compound & symmetry & functional & result \\
\hline
Mg7In2Ga2 intermetallic & C2/m & r²SCAN & absorption cross section per unit volume of a small sphere in water from 400 to 700 nm 6.9 μm²/μm³; absorption cross section per unit volume of a small sphere in water from 700 to 1350 nm 1.8 μm²/μm³ \\
La12Co6Ag intermetallic & Im-3 & r²SCAN & magnetisation μ0M 0.015 T; spin polarization P at the Fermi energy -3 % \\
Ag3SiF8 & C222 & r²SCAN & electric field gradient Vzz at Si 2.02 ×10²¹ V/m²; electric field gradient asymmetry η at the silicon nucleus 0.08 \\
CaAgSn2 intermetallic & I4/mmm & r²SCAN & N(EF) with SOC 0.26 per eV per atom \\
niobium gold gallium carbide (Nb4AuGaC2) & P-6m2 & r²SCAN & optical reflectivity R at 450 nm 53 %; optical reflectivity R at 550 nm 47 %; optical reflectivity R at 633 nm 55 %; optical reflectivity R at 650 nm 55 % \\
Ca5RhAg4 intermetallic & P4/mmm & r²SCAN & mean atomic volume 23.8 Å^3/atom \\
Ba2AgSbO6 & I4/m & r2SCAN with spin–orbit coupling & valence-band split-off energy 0.10 eV; spin splitting of the valence band 0.00 meV; linear spin-splitting coefficient for holes 0.00 eV Å; conduction-band spin splitting Δc 0.00 meV; spin-splitting parameter α of the conduction band 0.00 eV Å \\
RhPtZn3Sn2 & P63/mmc & r²SCAN & interband part of Im ε(ω) at a photon energy of 0.5 eV 56; interband part of Im ε(ω) at a photon energy of 0.75 eV 44; interband part of Im ε(ω) at a photon energy of 1 eV 29; interband part of Im ε(ω) at a photon energy of 1.25 eV 17; interband part of Im ε(ω) at a photon energy of 1.5 eV 11; interband part of Im ε(ω) at a photon energy of 2 eV 14 \\
Fe3V2SbP6O24 & R3 & r2SCAN+U & number of electrons in occupied 3d states per Fe atom 5.6; band center ε_3d − E_VBM of occupied Fe states -7.51 eV; number of electrons in occupied 3d states per V atom 3.4; band center ε_3d − E_VBM of occupied V states -0.81 eV; number of electrons in occupied 5s states per Sb atom 0.7; band center ε_5s − E_VBM of occupied Sb states -12.45 eV \\
KSe2I4 & P1 & r2SCAN+rVV10 & shortest Se–Se distance 2.31 Å; shortest I–I distance 2.84 Å; K–I nearest-neighbor distance 3.42 Å; K–Se nearest-neighbor distance 3.44 Å \\
Sb2Te2Se & Pnma & r2SCAN+rVV10 & number of electrons in occupied 5s states per Sb atom 1.9; band center ε_5s − E_VBM of occupied Sb states -8.93 eV; number of electrons in occupied 5p states per Sb atom 2.7; number of electrons in occupied 5s states per Te atom 1.9; band center ε_5s − E_VBM of occupied Te states -10.96 eV; number of electrons in occupied 5p states per Te atom 4.3 \\
Hf4CoAg intermetallic & P4/mmm & r²SCAN & N(EF) with SOC 0.58 per eV per atom \\
bismuth gallium oxide (BiGaO4) & Cmmm & HSE & calculated energy gap 0.85 eV \\
yttrium rhodium silicide (Y3RhSi3) & C2/m & r²SCAN & incompressibility 104 GPa \\
Cu8Au2Si & C2/m & r²SCAN & absorption cross section per unit volume of a small sphere in water from 400 to 700 nm 25 μm²/μm³; absorption cross section per unit volume of a small sphere in water from 700 to 1350 nm 2.0 μm²/μm³ \\
CaLaAgTe3 & P21/m & r2SCAN+rVV10 & mh* (∥ b) 0.39 mₑ; hole effective mass at 5° from the normal to the bc plane 0.76 mₑ; valence-band hole effective mass at an angle of 5° to c 1.2 mₑ \\
iron iridium oxide (FeIrO5) & P-1 & r2SCAN+U & DOS at EF 0.34 per eV per atom \\
SrCu12 intermetallic & I4/mmm & r²SCAN & hyperbolic bandwidth 0.00 eV; mean imaginary dielectric constant ε₂ due to interband transitions at wavelengths of 800 to 2500 nm 50 \\
SrCuAg intermetallic & P-6m2 & r²SCAN & mean atomic volume 24.4 Å^3/atom \\
Nb2MnFe5B2 & P4/mbm & r²SCAN & abs(CQ) for Mn 8.41 MHz; highest NQR transition frequency for Mn 2.30 MHz; electric field gradient Vzz at B -0.29 ×10²¹ V/m²; electric field gradient asymmetry η at the boron nucleus 0.28; abs(CQ) for B 0.282 MHz; highest NQR transition frequency for B 0.143 MHz \\
thallium zinc neptunium oxide (Tl2ZnNp3O12) & C2/m & r²SCAN & ΔHf -2.29 eV atom⁻¹ \\
Sr4Ge2Bi5 & P2/m & r2SCAN+rVV10 & mean atomic volume 32.1 Å^3/atom \\
zirconium palladium silicide (ZrPd6Si4) & P-6m2 & r²SCAN & ΔHf -0.72 eV atom⁻¹ \\
NdMnPO & P4/nmm & r²SCAN & shear modulus 45.8 GPa; Young's modulus 116 GPa; Poisson's ratio ν 0.26; mass density 5.84 g cm⁻³; bulk modulus under hydrostatic loading 79.3 GPa; Ranganathan–Ostoja-Starzewski anisotropy index 0.56 \\